LiAgMn₂Br₆ in R3; r²SCAN+U+rVV10; effective density of valence states at 300 K 1.6e+20 per cm³; distance to the next valence band of its spin 0.00 eV; distance to the valence top of the other spin 0.04 eV
Rb₂(O₂)F₂ in P2₁/c; DFT-r2SCAN; effective density of valence states at 300 K 1.9e+21 per cm³; distance to the next valence band of its spin 0.00 eV; distance to the valence top of the other spin 0.00 eV
nickel phosphate (Ni₃(PO₄)₂) in Cmce; r²SCAN+U; effective density of valence states at 300 K 1.4e+20 per cm³; distance to the next valence band of its spin 0.06 eV; distance to the valence top of the other spin 0.09 eV
Ce₂HS₂F in P6̄m2; DFT-r2SCAN; effective density of valence states at 300 K 1.4e+21 per cm³; distance to the next valence band of its spin 0.33 eV; distance to the valence top of the other spin 1.88 eV
Pb₂US₄ in Pbam; r²SCAN+rVV10; effective density of valence states at 300 K 4.2e+20 per cm³; distance to the next valence band of its spin 0.00 eV; distance to the valence top of the other spin 0.83 eV
Fe₂AlO₂(BO₃) in Pbam; r²SCAN+U; effective density of valence states at 300 K 4.3e+20 per cm³; distance to the next valence band of its spin 0.00 eV; distance to the valence top of the other spin 0.44 eV
Na₂LiGdI₆ in C2; r²SCAN+rVV10; effective density of valence states at 300 K 9.7e+19 per cm³; distance to the next valence band of its spin 0.00 eV; distance to the valence top of the other spin 0.08 eV
Ac₂MnPuS₆ in R3̄; DFT-r2SCAN; effective density of valence states at 300 K 9.7e+19 per cm³; distance to the next valence band of its spin 0.11 eV; distance to the valence top of the other spin 0.97 eV
BaVF6 in C2/m; r²SCAN+U; effective density of valence states at 300 K 5.4e+20 per cm³; distance to the next valence band of its spin 2.32 eV; distance to the valence top of the other spin 2.40 eV
Gd₂US₅ in Pnma; DFT-r2SCAN; effective density of valence states at 300 K 8.5e+19 per cm³; distance to the next valence band of its spin 0.00 eV; distance to the valence top of the other spin 1.13 eV
terbium chromate(V) (TbCrO₄) in I4₁22; r²SCAN+U; effective density of valence states at 300 K 6.7e+20 per cm³; distance to the next valence band of its spin 0.00 eV; distance to the valence top of the other spin 2.11 eV
Cu₃Co₃Te₂O₁₂ in I2₁3; r²SCAN+U; effective density of valence states at 300 K 5.2e+20 per cm³; distance to the next valence band of its spin 0.00 eV; distance to the valence top of the other spin 0.21 eV
Al₈Ta₆O₂₇F in P1; DFT-r2SCAN; effective density of valence states at 300 K 6.3e+20 per cm³; distance to the next valence band of its spin 0.00 eV; distance to the valence top of the other spin 0.04 eV
Fe₃Cr₂Sb(PO₄)₆ in P1; r²SCAN+U; effective density of valence states at 300 K 3.2e+20 per cm³; distance to the next valence band of its spin 1.14 eV; distance to the valence top of the other spin 0.43 eV
FrMn4O8 in C2/m; r²SCAN+U; effective density of valence states at 300 K 3.3e+19 per cm³; distance to the next valence band of its spin 2.27 eV; distance to the valence top of the other spin 2.12 eV
InGa₂PaBr₈ in P2/m; r²SCAN+rVV10; effective density of valence states at 300 K 8.2e+19 per cm³; distance to the next valence band 0.06 eV